1. wurtzite GaN [P63mc], P on N's site, neutral, 1e20 defects/cm³, averaged over directions: PBEsol (partly with r2SCAN force constants) + T-matrix and Boltzmann transport (remark: the same calculation in r2SCAN missed its lab check) decrease in the lattice contribution to the thermal conductivity at 300 K 33 %, additional thermal resistivity at 300 K 2.2 m K/kW
2. CCC* dissociation into C2* and C* on the Si-terminated IrSi(011) surface (lattice parameters b < a < c): harmonic transition-state theory on optB88-vdW//rev-vdW-DF2 (remark: the same calculation in rev-vdW-DF2 missed its lab check on barriers) log10 of the forward rate constant in s⁻¹ at 200 °C -3.9, log10 of the forward rate constant in s⁻¹ at 300 °C -0.9, log10 of the forward rate constant in s⁻¹ at 400 °C 1.2, log10 of the site-normalized backward rate constant in s⁻¹ at unit coverages, 300 °C 6.5
3. amorphous InGaZnO4, O atom (bonded to 2 In, 1 Ga and 1 Zn; 3.86 Å from the defect) at interstitial H (charge -1; as a hydroxyl; nearest metals Zn at 2.4 Å, Zn at 2.5 Å, In at 2.6 Å, Zn at 3.0 Å and Ga at 3.4 Å): LAK on r2SCAN geometries (remark: such values missed their lab check; a learned potential made the glass; metals trap two of the electrons, and in HSE06 such forms are almost never as stable as charge +1) ¹⁷O QCC (C_Q) -1.92 MHz
4. gas-phase dissociative ionization e⁻ + RhCp(N2) → Rh(N2) + Cp⁺ + 2 e⁻: B2GP-PLYP-D3(BJ)//ωB97X-D3(BJ) (remark: not checked against measurements; a ground state's spin is unsure) 0 K thermochemical threshold energy 11.35 eV
5. O-precovered Mo(110) (10.7 O per nm²) with adsorbed MoOF<sub>3</sub>, 1.12 nm² of surface per periodic cell: rev-vdW-DF2 (remark: the layer rearranges into a higher form than its reference, and a lower one may exist; the layer has a lower arrangement that the search missed) net atoms-in-molecules (AIM) charge of the adsorbate -1.36 e, ΔΦ<sub>ads</sub> 0.49 eV, highest harmonic vibrational frequency of the adsorbate 662 cm-1
6. reaction Rh(CH3C(O)CHC(CH2)O)(acac)2* → Rh(acac)2* + CH3C(O)CHC(CH2)O* on Rh(211), acac: acetylacetonate: harmonic transition-state theory on rev-vdW-DF2 (remark: this method missed its lab check on barriers) log10 of the forward rate constant in s⁻¹ at 200 °C 6.5, log10 of the forward rate constant in s⁻¹ at 300 °C 8.0, log10 of the forward rate constant in s⁻¹ at 400 °C 9.0, log10 of the site-normalized backward rate constant in s⁻¹ at unit coverages, 300 °C -0.4
7. amorphous SiO<sub>2</sub> with 4.1 OH per 100 Å² of surface, tetrakis(dimethylamido)hafnium adsorbed on a full inhibitor layer of tris(dimethylamino)(methyl)silane (bound by SiMe(NMe2)3 + H* → SiC5H15N2* + C2H7N; 1.4 per nm²), cell footprint 1.45 nm²: rev-vdW-DF2//r2SCAN+rVV10 (remark: not checked against measurements; one patch of a glass that a learned potential made; the slab has a lower form) energy change on adsorption of the intact molecule (negative if bound) -0.82 eV
8. clean Si-Co-Si trilayer-terminated CoSi<sub>2</sub>(111), Cl atom (in CH3AlCl; bonded to Al, and to Si of the surface) of reacted AlMe2Cl (split into CH3AlCl (on Co and Si) and CH3 (on Si)), coverage = 0.91/nm2: r2SCAN+rVV10 (remark: other products may be lower) chlorine–aluminum bond length 2.30 Å, Cl–Si bond length to the surface 2.38 Å, height relative to the topmost heavy atom of the surface before adsorption 2.3 Å
9. aqueous [CrF<sub>3</sub>(OH)(H<sub>2</sub>O)<sub>2</sub>]⁻ ion, six-coordinate octahedral, total spin 3/2: B3LYP-D4/C-PCM with no outer waters highest ν<sub>harm</sub> 3822 cm-1
10. amorphous Ga-Zn-O with Ga:Zn = 1:1, Ga atom (bonded to 4 O; 2.86 Å from the defect) at an O vacancy holding two H (charge +2; as one H on metal and a hydroxyl; the missing O was bonded to 2 Ga and 2 Zn; nearest metals Ga at 1.8 Å, Zn at 2.6 Å, Zn at 2.9 Å, Ga at 3.0 Å and Zn at 3.1 Å): HSE06 on r2SCAN geometries (remark: such values missed their lab check; a learned potential made the glass) ⁷¹Ga quadrupolar coupling constant C_Q -17.8 MHz
11. SiH<sub>3</sub>SiH<sub>2</sub> adsorbed on the Si-terminated Mo<sub>3</sub>Si(110) surface: r2SCAN+rVV10//rev-vdW-DF2 (remark: the same calculation in rev-vdW-DF2 missed its lab check; an adsorbate has partly split) ΔE<sub>f</sub> [SiH<sub>4</sub>(g)/H<sub>2</sub>(g) reference] -2.07 eV
12. an intermediate of the gas-phase ligand exchange RhCl(PF3)2 + SiH2Cl2 → RhH(PF3)2 + SiHCl3, singlet, whose only reacting bonds are the old Rh-Cl and the new Rh-H: ωB97M-V//ωB97X-D3(BJ) (remark: not checked against measurements) ΔH_298 with respect to the isolated reactants -93.6 kJ mol⁻¹